Computed values

C$_{2}$H$_{5}$ adsorbed on the Ir(111) surface precovered with 2.9 × 10^14 CH$_{2}$CHCH$_{2}$/cm², supercell area of 1.03 nm² / rev-vdW-DF2 / shortest bond from adsorbate C to surface Ir: 2.13 Å / longest C-H bond length within the adsorbate: 1.11 Å / C-C bond length within the adsorbate: 1.52 Å